DFT results

optB86b-vdW on r2SCAN geometries predicts that molybdenum impurity atoms dissolved in tetragonal TiAl3 (titanium trialuminide) (I4/mmm, No. 139) (chemical-potential range limited by precipitation of the pure elements or by vacancies forming spontaneously, without other compounds as competing phases) (remark: the same calculation in r2SCAN missed its lab check; this route is in doubt) has an equilibrium activation energy for diffusion by the Al vacancy mechanism, relative to its most stable site (Ti-rich limit) of 2.94 eV and an activation energy for Al-vacancy-mediated diffusion at equilibrium under Al-rich conditions, referenced to the most stable site of 5.62 eV.